Calculated properties

r2SCAN predicts that Ti7NiSi8 (No. 6) (+2.4% equibiaxial strain in (001)) has a unit-cell edge length a of 6.527 Å, a lattice parameter b of 3.721 Å, a cell length c of 9.757 Å, a calculated density of 4.335 g cm⁻³, an average nearest-neighbour interatomic distance of 2.477 Å and a shortest Ti nearest-neighbour distance of 2.473 Å.

PBE predicts that GeSi5N8 (Pm) (+1% biaxial strain in the (001) plane) has a calculated electronic band gap of 3.95 eV.

PBE predicts that Cu2InScO4 (No. 162) (uniaxial [0001] strain of +3%, laterally clamped) has an average nearest-neighbour interatomic distance of 1.966 Å, a shortest O nearest-neighbour distance of 1.886 Å and a distance from O to its farthest first-shell neighbor of 1.892 Å.

HSE06 gives Ruddlesden-Popper Sr2MnO4 a net magnetization of 0.00 μB per atom.

PBE+SOC gives a nanosheet of tungsten ditelluride (-0.75% in-plane biaxial strain) a VBM depth below vacuum of 4.38 eV.

GFN1-xTB (tight binding) gives W3MoS4Se4 (Pmm2) (-1% biaxial strain in the (010) plane) a strain energy of 2.389 meV/atom and a ⟨σ_∥⟩ (tension positive) of -2.158 GPa.

vdW-DF-cx predicts that aluminum fluoride (No. 221) ((001) plane strained biaxially by -3%, remaining dimensions unchanged) (remark: doubtful) has a direction-averaged hole mass m_h (harmonic mean) of 2.563 m0.

r2SCAN gives Cs2CrGe3O9 (P-1) a maximum local spin moment of 2.060 μB.

PBE predicts that Nb3TiN4 (No. 187) (-3% equibiaxial strain in (0001)) has a density of states N(E) averaged over approximately E_F ± 0.2 eV of 0.325 states/eV per atom, a strain energy of 44.72 meV/atom and a ⟨σ_∥⟩ (tension positive) of -23.38 GPa.

PBEsol predicts that MnFe2Sn (No. 123) (in the unit cell of MnFe2Al) has an average nearest-neighbour interatomic distance of 2.428 Å and an average of the 8 shortest interatomic distances from the Sn site of 2.432 Å.

PBE predicts that KLaZr2O6 (Pmm2) (remark: doubtful: it includes the strain energy of another functional's geometry) has a heat of formation of -3.19 eV atom⁻¹.

PBE predicts that a nanosheet of MoSTe (+3% in-plane biaxial strain) (remark: doubtful) has a VBM depth below vacuum of 4.29 eV.

r2SCAN gives GaAlP2 (No. 8) a mean atomic volume of 20.4 Å³ per atom.

r2SCAN gives CdZrCSe (No. 156) (uniaxial [0001] strain of +2%, laterally clamped) a calculated E_g^dir of 1.371 eV.

PET-OMat-S (machine-learned potential) gives In3P2As (No. 21) a mean atomic volume of 27.5 Å³ per atom.

PBEsol predicts that CdZnTe2 (No. 160) (-2.25% equibiaxial strain in (0001)) has a mean atomic volume of 30.7 Å³ per atom.